First-principles data

RuIr₆Ni (P4/mmm, no. 123) by vdW-DF-cx → density of states N(E) averaged over approximately EF ± 0.4 eV 1.060 states/eV per atom
MnSi2 (I4/mmm), (001) surface, 11.0 Å film by r2SCAN (remark: doubtful) → specific surface energy 2.15 J/m²
CdTiTeO₆ (P312, no. 149) by r2SCAN → cell volume per atom 12.3 A^3/atom
Sb₄SSeTe₄ (R3m, no. 160), neutral sulfur on the selenium site (SSe), 40-atom supercell, referenced to the pure elements by PET-OMat-S+D3(BJ) (machine-learned potential) → defect formation energy -0.03 eV
Ta₅Nb₃C₄ (Cm, no. 8), tungsten incorporated on the niobium sublattice (WNb) (site 1 of 3), with 16.7% tungsten by TPSS → density of states N(E) averaged over approximately EF ± 0.4 eV 0.331 states/eV per atom
SnAsTe3, sheet by LDA → work function Φ 5.14 eV
MnBr2 (P63mc) by PBEsol+SOC → largest local spin magnetic moment μ_spin 4.412 μ_B, largest magnitude of the atomic orbital moment μL 0.010 μ_B [measured: MnBr2 (CdI2 type, P-3m1): ordered moment = 5 μB (for Mn)]
Mg₂Rh (I4/mmm, no. 139), neutral magnesium vacancy (VMg), 27-site supercell by TPSS → density of states N(E) averaged over approximately EF ± 0.4 eV 0.377 states/eV per atom
SrZn3Ga2 (P6/mmm), neutral O interstitial, 36-atom cell, from the pure elements by HSE06 (remark: doubtful: it includes the strain energy of another functional's geometry) → defect formation energy -2.51 eV
SrRh₂Zn₂ (I4/mmm, no. 139) by r2SCAN → formation enthalpy -0.35 eV per atom
La8Ge5Bi (I-4), Ga substituting for Ge (site 1 of 2), 1 in 10 by PET-MAD-S 1.6 (machine-learned potential) → substitutional energy 1.18 eV
Pt₃PdTe₈ (C2/m, no. 12), iodine incorporated on the tellurium sublattice (ITe) (site 1 of 3), 1-in-24 replacement by PBEsol → density of states N(E) averaged over approximately EF ± 0.4 eV 0.422 states/eV per atom
LiCrBr₄ (P2/m, no. 10), 2D sheet, thickness of 2 layers by r2SCAN → largest local spin magnetic moment μ_spin 2.848 μ_B
Bi₂Ge₃O₉ (P6₃/m, no. 176), nickel incorporated on the germanium sublattice (NiGe), 1-in-6 replacement by r²SCAN+rVV10 → calculated largest gap near EF 1.917 eV, calculated E_gap (HOMO-LUMO) 0.242 eV
Ta₂Nb₅Co₆ (101̄1) (R3̄m, no. 166), 12.6 Å thick layer by r2SCAN → work function Φ 4.24 eV
WMo₇ (P4/mmm, no. 123), neutral tungsten vacancy (VW), 32-atom supercell, W-rich conditions by r²SCAN+SOC (remark: doubtful) → defect formation energy 3.15 eV
ScPtAl (Pnma), (001) surface, 15.0 Å film by HSE12s+SOC → density of states N(E) averaged over approximately EF ± 0.2 eV 0.441 states/eV per atom
Ni₄Al (C2/m, no. 12), tin incorporated on the aluminum sublattice (SnAl), 1-in-6 replacement by HSE06 → density of states N(E) averaged over approximately EF ± 0.4 eV 0.682 states/eV per atom
MgLa₂Zn₄In₃ (C222, no. 21) by optB88-vdW → density of states N(E) averaged over approximately EF ± 0.4 eV 0.414 states/eV per atom
Bi₂Se₃O₁₀ (C2/c, no. 15) by HSE12 → calculated largest gap near EF 5.596 eV, calculated E_gap (HOMO-LUMO) 5.596 eV
ThRhSb (F-43m), (110) surface, 11.7 Å film by TASK → valence band maximum below the vacuum level 3.07 eV
PdSi (P4/nmm) by TM → density of states N(E) averaged over approximately EF ± 0.4 eV 0.271 states/eV per atom
In₂Ga₃N₃As₂ (010) (Cm, no. 8), 5.4 Å thick layer by HISS (remark: doubtful: it includes the strain energy of another functional's geometry) → specific surface energy 0.80 J/m²
orthorhombic PtSi (Pnma, no. 62), rhodium incorporated on the platinum sublattice (RhPt), with 25% rhodium by r²SCAN+SOC → density of states N(E) averaged over approximately EF ± 0.4 eV 0.220 states/eV per atom